First-principles data

[r²SCAN] largely disordered ReTl on amorphous ZrO2 with 4.5 O/nm² between them (remark: a learned potential made the glass): electrode work function (WF) after interface cleavage = 4.375 eV
[r²SCAN] crystalline CrMo electrode on a-Al2O3, with 4.5 O/nm² at the interface (remark: a learned potential made the glass): electrode work function (WF) after interface cleavage = 4.914 eV, unrelaxed work of separation = 1.628 J/m^2